Compound; Space group; Case; Method; Remark; Result
LaCoPtSi2; P4/nmm; on the lattice of LaIrPtSi2; vdW-DF2; -; "density of states N(E) averaged over approximately EF ± 0.2 eV 0.580 states/eV per atom; spin polarization P close to the Fermi level 11.39 %; maximum site-projected spin moment 0.604 μ_B"
MgZnO2; C2/m; +3% biaxial strain in the (001) plane; r2SCAN; -; "a-axis length 20.24 Å; unit-cell edge length b 3.088 Å; cell parameter along the c axis 5.090 Å; volumetric mass density 5.097 g/cm³; average nearest-neighbor distance 2.104 Å; d_min(Zn–first shell) 2.109 Å"
ordered TiTaSe3.5Te0.5; Pm; -; PET-OMAD-S (machine-learned potential); doubtful: it includes the strain energy of another functional's geometry; formation energy -0.92 eV atom⁻¹
Au3Ni4Si; P4/mmm; at 9 GPa; r2SCAN; -; volume per atom 12.6 Å^3/atom
Ag2Te2Se; C2/m; (001) biaxial strain, ε = -3%; PBEsol; -; "density of states N(E) averaged over approximately EF ± 0.2 eV 0.486 states/eV per atom; average in-plane stress (σxx + σyy)/2 (tensile > 0) -1.372 GPa"
ordered Ru2Si0.5Ge0.5; Pmn21; -; HSE06; -; calculated bandgap 0.00 eV
Al2AgBa2O6; C2/m; -; SevenNet-l3i5 (machine-learned potential); without LO-TO splitting; highest-frequency Γ mode without LO–TO splitting 778 cm-1
GaNi2Mg; Fm-3m; -; PBEsol; -; calculated bandgap 0.00 eV